Simulation summary

At the DFT-PBEsol level, a neutral carbon interstitial in hexagonal MgNi (P6_3/mmc, #194) (36-atom cell) shows a density of states within about 0.4 eV of the Fermi energy of 0.639 states/eV per atom.